First-principles data

With HSE06 hybrid DFT, we obtain for Si dangling-bond defect backed by Ge, O and Si, one each, near the interface of HfO2/SiO2 on Si0.75Ge0.25(001) strained to Si (0.6 Å into the Si0.75Ge0.25 from interface 1, the upper (001) face of Si0.75Ge0.25 against SiO2, total charge +1, reaction: Si-H → H in one of that atom's back bonds) (remark: one path at one site in one model; this method missed its lab check) an energy of the transition state relative to the neutral passivated site alone and a hole at the valence edge of Si0.75Ge0.25 of 2.08 eV.